With r2SCAN+rVV10, we obtain for the reaction SiH2Cl2(g) → SiH2Cl* + Cl* (dissociative adsorption) at two neighbouring top atoms (bare C and bare C) on otherwise H-terminated 4H-SiC(000-1) (surface supercell of 0.98 nm²) a product-state bond length of the newly formed Si–C bond of 1.87 Å and a product-state bond length of the newly formed Cl–C bond of 1.83 Å.